RPBE run on regular Si-O bond near the interface of SiO2 on Si(001), 0.7 Å into the amorphous SiO2 from interface 1, total charge 0, reaction: among the atoms of Si-O + HF, a step that breaks F-H and forms Si-F and O-H (remark: one path at one site in one model; not checked against measurements) finished: energy change from the isolated neutral site and gaseous HF to the final state = 1.00 eV